With r2SCAN, we obtain for a Ga atom (neighbours O at 1.76, 1.84, 1.86 and 1.89 Å; nearest metal Ga at 2.81 Å) in InGaZnO₄ (amorphous, low density, 4.75 g/cm³) (defect-free, quenched sample 5) (remark: not checked against measurements; a learned potential made the glass) an initial-state Ga 1s core-level binding energy shift relative to the Ga average in the defect-free film of -0.24 eV.